Simulation summary

When Ag on Si's site in 4H-SiC [P63mc] (4H polytype, hexagonal (h) Si site, charge -1, 2 unpaired electrons, no free-carrier scattering, averaged over directions) is calculated with HSE06 (partly with r2SCAN force constants) + T-matrix and Boltzmann transport (remark: the same calculation in r2SCAN missed its lab check on dopants that give free carriers; the defect's scattering is probably a little low; leaves out scattering by the defect's spin or reorientation; may not be converged in the phonon mesh; rough, as its electronic state depends on the k-points; the force constants are rough), the lattice thermal conductivity at 300 K (1e17 defects/cm³) is 465 W/(m K), the lattice thermal conductivity at 300 K (1e18 defects/cm³) is 422 W/(m K), the lattice thermal conductivity at 300 K (1e19 defects/cm³) is 287 W/(m K) and the lattice thermal conductivity at 300 K (1e20 defects/cm³) is 119 W/(m K).

We ran r2SCAN + T-matrix and Boltzmann transport on cobalt replacing zinc in rhombohedral indium gallium zinc oxide [R3m] (ordered structure, neutral defect, 3 unpaired electrons, defect concentration 1 × 10²⁰ cm⁻³, directionally averaged) (remark: this method missed its lab check; leaves out scattering by the defect's spin or reorientation; the real, disordered material conducts heat much less well) and found that its lattice thermal conductivity at 300 K (with only the defect's mass change) is 23.9 W/(m K) and its lattice thermal conductivity at 300 K (with only the defect's force-constant change) is 23.8 W/(m K).